First-principles data

Formula; Space group; Case; Theory; Remark; Result
Hf4CuP; P4/mcc; (101) surface, 8.1 Å film; BEEF-vdW; -; density of states within about 0.2 eV of the Fermi energy 0.936 states/eV per atom
B20 ruthenium monosilicide; -; Nb replacing Ru (Nb_Ru), 1 of 16 replaced; HSE06; -; theoretical gap between the highest occupied and lowest unoccupied levels 0.000 eV
Ge5Si; P21; (100) surface, 11.8 Å film, hydrogen-capped; r2SCAN; -; theoretical lowest direct band-gap energy E_dir 1.287 eV
PdNi2Ge2; Pm; (010) surface, 5.5 Å film; PBEsol; -; vacuum work function 4.81 eV
F6 Mn1 Ni1(11-20) slab; R-3, rhombohedral; 7.4 Å thick film; PBEsol; -; vacuum work function 7.99 eV
Ta6Ir5Ru3Al2; I4mm; -; vdW-DF2; doubtful: it includes the strain energy of another functional's geometry; energy relative to the composition-weighted average of Ta3Ru4Al and Ta3Ir4Al in their P4/mmm forms 26.74 meV/atom
Ga8 S8 Se3 Te1; Pmm2, orthorhombic; -; PBEsol; -; theoretical band gap E_g 1.99 eV
Cr1 V4(10-11) slab; R-3m, rhombohedral; 6.9 Å thick film; LDA; doubtful: it includes the strain energy of another functional's geometry; specific surface energy 3.27 J m-2
Al4 Ba1; I4/mmm, tetragonal; In replacing Al (In_Al) (5-fold site), (001)-oriented, in-plane biaxial strain of -1.5%, 1 of 20 sites doped; r2SCAN+D4; doubtful: it includes the strain energy of another functional's geometry; substitution energy E_sub -0.15 eV
IrIn3; Cmcm; -; r2SCAN+D3(BJ)-ATM; -; formation energy per atom -0.25 eV/atom
Ga1 Rh4 Sc3; R-3m, rhombohedral; Cd replacing Ga (Cd_Ga), 1 of 4 replaced; LDA; -; density of states within about 0.4 eV of the Fermi energy 0.323 states/eV per atom
Ca1 La2 Mg5; I4/mmm, tetragonal; -; PBEsol; -; lowest zone-center optical phonon frequency (negative if imaginary) 48.29 cm-1
BaMo3Te3; P63/m; (0001) surface, 6.8 Å film; HSE06; doubtful; theoretical band gap E_g 0.24 eV
B4 Hf1 Zr1(11-20) slab; P6/mmm, hexagonal; 7.9 Å thick film; optB88-vdW; -; vacuum work function 4.44 eV
Sc2Zr3N4; P-3m1; -; r2SCAN+D3(BJ)-ATM; -; formation energy per atom -1.92 eV/atom
Co1 In1 Ir1 Sc1; F-43m, cubic; -; r2SCAN; -; formation energy per atom -0.47 eV/atom
In1 Zn1 Zr2; -; thin (100)-oriented layer, thickness ≈ 11 Å, indexed as {110} in the underlying tetragonal cell, Ga substituted for the outermost In; r2SCAN; -; vacuum work function 3.76 eV
Al1 Cu1 Pt2(100) slab; I4/mmm, tetragonal; 4.0 Å thick film; PBEsol; -; specific surface energy 2.11 J m-2
As5 Ga6 P1; Pm, monoclinic; Sn replacing Ga (Sn_Ga) (site 3 of 6), 1 of 12 replaced; HSE06; doubtful: it includes the strain energy of another functional's geometry; substitution energy E_sub 1.88 eV
Cd2 Hg1 Mg3 S8 Zn2; C2, monoclinic; -; r2SCAN; -; V/N 22.8 A^3/atom
Hf5 Zn1(110) slab; P4/mmm, tetragonal; 6.7 Å thick film; PBEsol; -; specific surface energy 1.81 J m-2
La3 Sc1 Sn12; P4/mmm, tetragonal; neutral Sn vacancy (V_Sn) (site 3 of 5), relative to the pure elements, supercell of 32 atoms; r2SCAN+SOC; doubtful: it includes the strain energy of another functional's geometry; defect formation enthalpy ΔH_f 0.61 eV
ZrTi3Nb3; -; (001) film, about 15 Å thick (on the ordered crystal's own axes), with Ta for the outermost Zr; optB88-vdW; -; theoretical band gap E_g 0.00 eV
Ge14 Sb2 Se19; P1, triclinic; intermediate defect pair; rVV10; -; closest separation of the Sb atom pair 6.275 Å
In8 O19 P1 Zn8; R3m, rhombohedral; -; PBEsol+U; doubtful: the moment doesn't fit the electron count, so bands are partly filled on this k-mesh; maximum site-projected spin moment 0.211 μ_B
VSe2; -; sheet; r2SCAN; -; electron affinity χ 5.31 eV
Br1 Cl4 Na5; C2/m, monoclinic; -; HSE06; -; theoretical band gap E_g 5.77 eV
Li1 Lu1 S2; R-3m, rhombohedral; P replacing S (P_S), 1 of 14 replaced; PBEsol; -; substitution energy E_sub 3.23 eV
As2 Ba5; C2/c, monoclinic; -; r2SCAN; -; "lattice parameter a 17.82 Å; unit-cell parameter b 7.724 Å; length of lattice vector c 8.783 Å; D_calc 4.630 g/cc; average nearest-neighbor distance ⟨d_NN⟩ 3.349 Å; interaxial angle β in the conventional cell 96.90 deg"
cadmium pyroborate; P-1, triclinic; Hg replacing B (Hg_B) (site 1 of 2), 1 of 8 replaced; r2SCAN; -; "net μ_spin per cell 1 μ_B; maximum site-projected spin moment 0.404 μ_B"
B1 La1 N1 Pt1(100) slab; P4/nmm, tetragonal; 5.7 Å thick film; PBEsol; doubtful; density of states within about 0.2 eV of the Fermi energy 0.408 states/eV per atom
Al6 Fe1 Ge2(10-10) slab; P-62m, hexagonal; 5.8 Å thick film; r2SCAN; -; vacuum work function 4.13 eV